We ran SevenNet-l3i5 (machine-learned potential) on GeSnO4 [Cmmm, orthorhombic] (+3% uniaxial strain parallel to [010]) and found that its V/N is 11.4 A^3/atom.

We ran DFT (PBEsol) on SnGe3Te4 [C2/m, monoclinic] (-3.6% uniaxial strain parallel to [100]) and found that its V/N is 26.7 A^3/atom.

When TiAl [P-6m2, hexagonal] (+3% (0001) biaxial strain) is calculated with PET-OMat-S (machine-learned potential), the V/N is 17.3 A^3/atom.

We ran PBE+D3(BJ) on In3Ga5Te3Se5 [P3m1] (+3% biaxial strain in the (0001) plane) and found that its V/N is 29.3 A^3/atom.

We ran DFT-LDA on Sc2AlN3 [P-3m1, trigonal] and found that its V/N is 10.0 A^3/atom.

When Pt5RuGe2Si [Pm, monoclinic] is calculated with PET-OMat-S (machine-learned potential), the V/N is 15.5 A^3/atom.

We ran PET-OMAD-S (machine-learned potential) on Mg2ZnSn2 [P2/c, monoclinic] and found that its V/N is 23.2 A^3/atom.

We ran optB88-vdW on NbTi3C2Si2 [Pmm2, orthorhombic] (+0.5% (010) biaxial strain) and found that its V/N is 14.2 A^3/atom.